DFT results

At the PET-MAD-S 1.6 (machine-learned potential) level, CuMnV10Si4 (No. 121) (P = 5 GPa) shows a volume of 12.2 Å³ per atom.
At the r2SCAN level, CoZrHf2 (No. 36) (uniaxially strained by -0.8% along [100]) shows a volume of 19.2 Å³ per atom.
At the r2SCAN level, Au3FeTi4 (No. 123) (biaxially strained by -0.75% in the (110) plane) shows a volume of 15.7 Å³ per atom.
At the PBEsol level, GaFeMnW (No. 215) shows a volume of 12.3 Å³ per atom.
At the r2SCAN level, Mo14NbCu (No. 65) (P = 6 GPa) shows a volume of 15.3 Å³ per atom.
According to r2SCAN, GaNiTa (No. 189) (biaxially strained by +1% in the (0001) plane) has a volume of 14.2 Å³ per atom.
According to PBEsol, SnPbSSe (P2/m) has a volume of 25.9 Å³ per atom.
At the PBEsol+D3 level, ordered Cd0.5Zn0.5O (No. 156) (uniaxially strained by -0.5% along [1-100]) shows a volume of 13.8 Å³ per atom.
According to SevenNet-0 (machine-learned potential), Fe2MnNi5 (Pmmm) has a volume of 11.2 Å³ per atom.
According to r2SCAN, Pd4Hf3Si4 (No. 71) has a volume of 15.9 Å³ per atom.
According to PBEsol, Tl2Se5 (C2/m) has a volume of 26.6 Å³ per atom.
According to MACE-MPA-0 (machine-learned potential), Ni2Co2PtFe2 (No. 12) has a volume of 12.1 Å³ per atom.